DFT results

When RhGa2 (space group Fm-3m) is calculated with PBEsol, the bulk modulus is 135 GPa.

When Hf4Ni3 (space group P6/mmm) (on the lattice of Ta4Ni3) is calculated with PBEsol, the bulk modulus is 232 GPa.

When V3Al (space group Cmcm) is calculated with r2SCAN, the bulk modulus is 173 GPa.

We ran PBEsol on Ni5Ag2Sn (space group I4/mmm) and found that its bulk modulus is 174 GPa.

We ran PET-OMAD-S (machine-learned potential) on Sc2InGa2N5 (space group P-1) (P-1 order with 56% unlike pairs) and found that its bulk modulus is 195 GPa.

When GdOH (space group R-3m) is calculated with PBEsol, the bulk modulus is 111 GPa.

We ran PBEsol on La2AgPtGa4Al8 (space group I4/mmm) and found that its bulk modulus is 92 GPa.

We ran HSE06+D3(BJ) on C6H8N3O5Re (space group P-1) and found that its bulk modulus is 12 GPa.

When Co3Fe (space group Pmmn) is calculated with EAM (force field), the bulk modulus is 172 GPa.

When PbNiO3 (space group Pm-3m) is calculated with HSE12s, the bulk modulus is 198 GPa.

We ran MACE-MPA-0 (machine-learned potential) on Ta2NbGe2 (space group P4/mbm) and found that its bulk modulus is 176 GPa.

When CaPtP6 (space group C2/m) is calculated with PET-OMat-S (machine-learned potential), the bulk modulus is 43 GPa.

We ran MACE-MPA-0 (machine-learned potential) on ordered Sn0.5Ge0.5S2 (space group P-42c) (on the lattice of SnGeSe4) and found that its bulk modulus is 10 GPa.

When Cu3Au-type NbIr3 is calculated with PBEsol+D3(BJ), the bulk modulus is 369 GPa.

When Y2CoNi4Ge3 (space group P-4m2) is calculated with PET-OMat-S (machine-learned potential), the bulk modulus is 125 GPa.

When HfPbO4 (space group Cmmm) is calculated with r2SCAN, the bulk modulus is 185 GPa.